| Compound | Symmetry | Case | Theory | Remark | Energy relative to the Amm2 ordering with 60% unlike pairs [meV per atom] |
|---|---|---|---|---|---|
| orthorhombic Ni$_2$Co$_3$Ru$_5$ | Amm2 | ordered Amm2 structure with 40% unlike-atom pairs | OFR2 | doubtful: it includes the strain energy of another functional's geometry | 2.774 |